## HfZr$_{3}$O (R$\bar{3}$, no. 148)
DFT-r2SCAN results
density: 8.23 g/cm³
energy above competing phases: 11 meV/atom
cohesive energy: 6.47 eV/atom
states at Fermi level: 0.45 per eV per atom

## OsSbTe (P2$_{1}$/c, no. 14)
r²SCAN+rVV10 results
density: 10.91 g/cm³
energy above competing phases: -11 meV/atom
cohesive energy: 4.71 eV/atom
measured: density = 10.96 g/cm³ (arsenopyrite type, 298 K, X-ray density)

## TlHo$_{5}$Te$_{4}$ (I4/m, no. 87)
r²SCAN+rVV10 results
density: 8.93 g/cm³
energy above competing phases: -5 meV/atom
states at Fermi level: 0.36 per eV per atom

## MgCdTe2 (I-42d)
r²SCAN+rVV10 results
density: 4.79 g/cm³
energy above competing phases: 3 meV/atom
cohesive energy: 2.81 eV/atom

## beta-V2N (P-31m)
DFT-r2SCAN results
density: 6.21 g/cm³
energy above competing phases: -119 meV/atom
cohesive energy: 5.80 eV/atom
states at Fermi level: 0.51 per eV per atom
measured: density = 5.99 g/cm³ (specific gravity)

## wurtzite-derived ZnSiN$_{2}$
r²SCAN+rVV10 results
density: 4.94 g/cm³
energy above competing phases: -212 meV/atom
cohesive energy: 5.05 eV/atom

## Sn$_{2}$Sb$_{2}$Te$_{5}$ (P$\bar{3}$m1, no. 164)
r²SCAN+rVV10 results
density: 6.39 g/cm³
energy above competing phases: 2 meV/atom
cohesive energy: 2.98 eV/atom

## rhombohedral BaBiO3 (R-3)
DFT-r2SCAN results
density: 7.89 g/cm³
cohesive energy: 4.54 eV/atom
measured: BaBiO3 (orthorhombic): density = 7.88 g/cm³

## Hf$_{2}$Ta$_{2}$C$_{3}$ (R$\bar{3}$m, no. 166)
DFT-r2SCAN results
density: 13.73 g/cm³
energy above competing phases: 3 meV/atom
cohesive energy: 8.28 eV/atom
states at Fermi level: 0.22 per eV per atom

## Pb$_{6}$O(BO$_{3}$)$_{3}$Br (Pbcm, no. 57)
r²SCAN+rVV10 results
density: 7.54 g/cm³
energy above competing phases: 2 meV/atom
cohesive energy: 5.20 eV/atom

## Ta$_{7}$Nb$_{8}$C$_{16}$Sb (P$\bar{1}$, no. 2), without spin polarization
DFT-r2SCAN results
density: 10.63 g/cm³
cohesive energy: 7.71 eV/atom
states at Fermi level: 0.298 per eV per atom

## V$_{2}$Mo$_{2}$O$_{11}$ (C2/c, no. 15)
r²SCAN+U results
density: 3.06 g/cm³
energy above competing phases: 79 meV/atom

## CoGa35N36 (P3m1)
DFT-r2SCAN results
density: 6.09 g/cm³
energy above competing phases: 20 meV/atom
cohesive energy: 4.46 eV/atom

## Ba$_{3}$Ir$_{2}$O$_{7}$ (I4/mmm, no. 139)
DFT-r2SCAN results
density: 8.72 g/cm³
energy above competing phases: 56 meV/atom
cohesive energy: 5.32 eV/atom
states at Fermi level: 0.44 per eV per atom

## TiZnGa$_{2}$ (P4/mmm, no. 123)
DFT-r2SCAN results
density: 7.07 g/cm³
energy above competing phases: -8 meV/atom
cohesive energy: 3.37 eV/atom
states at Fermi level: 0.26 per eV per atom

## tau-boride Ti$_{3}$Co$_{20}$B$_{6}$
DFT-r2SCAN results
density: 8.05 g/cm³
energy above competing phases: 77 meV/atom
cohesive energy: 5.29 eV/atom
states at Fermi level: 0.58 per eV per atom